Compound & Method & Remark & n-type Schottky barrier height [eV] & p-type Schottky barrier height [eV] \\
\hline
InP (001) contacted by ScGa$_2$ & r2SCAN with HSE06 band edges & this method failed its lab check & 0.15 & 1.18 \\
Si (110) contacted by NiSi$_2$, with In segregated at the interface & r2SCAN with HSE06 band edges & this method failed its lab check & 0.55 & 0.56 \\
GaP (001) contacted by ZrRu & r2SCAN with HSE06 band edges & this method failed its lab check & 1.01 & 1.22 \\
monoclinic TaAs$_2$ (20-1)/monoclinic Pb$_2$O$_3$ (10-1) interface & r2SCAN+rVV10 with HSE06 band edges & this method failed a lab check: a barrier's change between two metals on one substrate & 0.54 & 1.45 \\